First-principles data

At the r2SCAN+rVV10 level, a surface Cu atom (bonded to 9 Cu, and to Mg of the adsorbate; level with the adsorbate-free surface's top heavy atom; one of 3 alike) beside reacted MgCp2 (split into C5H5Mg (on Cu) and C5H5 (on Cu)) on bare (111)-oriented copper surface (1.14 nm⁻² coverage) (remark: other products may be lower) shows a min. Cu-Cu bond distance of 2.48 Å, a longest Cu–Cu bond length of 2.53 Å and a Cu–Mg bond length to the adsorbate of 2.65 Å.